Computed values

| crystal | symmetry | system | functional | remark | result |
|---|---|---|---|---|---|
| Ag3HfF7 | Cm | under uniaxial strain of -1.2% in the [100] direction | r²SCAN | - | longest Ag–neighbour distance in the first coordination sphere 2.952 Å; mean strain normal to the load axis 0.524 % |
| C4H8N2O2Se | P-1 | +1% biaxial strain in the (010) plane, other dimensions held | r²SCAN+D3(BJ) | doubtful: the cell may not be fully relaxed | electron effective mass 3.68 mₑ |